When W4Mo3 (C2/m) is calculated with r²SCAN, the interband ε2 (0.5 eV) is 29, the interband ε2 (0.75 eV) is 28, the interband ε2 (1 eV) is 22, the interband ε2 (1.25 eV) is 18, the interband ε2 (1.5 eV) is 20 and the interband ε2 (2 eV) is 29.
We ran r²SCAN on Mg8Zn2Ga3 (Cmmm, no. 65) and found that its interband ε2 (3 eV) is 11 and its interband ε2 (5 eV) is 2.0.